Computed values

crystal	symmetry	method	shear modulus μ [GPa]	Young modulus [GPa]	measured
LaTi3NbN5	Pmmn	PBEsol	126	323	-
GaSi22O44(AsO4)	C2, No. 5	r2SCAN	41	92	-
LiSrLaTeO6	Pc, No. 7	r2SCAN	55	136	-
HfZrBeGe3Se	P4/nmm	r2SCAN	79	193	-
YCu8	R-3m, No. 166	r2SCAN	47	126	-
Gd3RuO7	Cmcm, No. 63	r²SCAN+rVV10	82	208	-
Cs3Mg2Cl7	I4/mmm, No. 139	r2SCAN	11	29	-
Sc3Ti2Ge3	Pnma, No. 62	r2SCAN	63	155	-
ThCu4Au	F-43m, No. 216	r2SCAN	44	119	-
LaNiGe3	I4mm, No. 107	r2SCAN	51	132	-
FeB-type TiSi	Pnma, No. 62	r2SCAN	106	259	Young's modulus 214.84 GPa
Bi2Mg8O11	P21, No. 4	r²SCAN+U	74	178	-
SrIr4Ga3Bi	P4/nmm, No. 129	r2SCAN	53	132	-
V10FeAl	P-3m1	r2SCAN	53	140	-
Eu3GaO	P21/m, No. 11	r2SCAN	25	63	-
Sc2Te3	R-3m, No. 166	r²SCAN+rVV10	20	48	-
Mg9NiAu6	Pm-3m	r2SCAN	30	80	-
MnCoP	Pnma, No. 62	r2SCAN	114	281	-
MgInGaS4	P4122, No. 91	r²SCAN+rVV10	38	99	-
Cu2Sc2O5	Pna21	r2SCAN	68	178	-
MnSn3O8	Cmmm	r²SCAN+rVV10	104	269	-
Tl3PbAl7S13	R3c, No. 161	r2SCAN	11	27	-
Ag3GeO4	P-43n	r2SCAN	22	61	-
Mn4AlBi2Sb2	P42/m	r2SCAN	17	46	-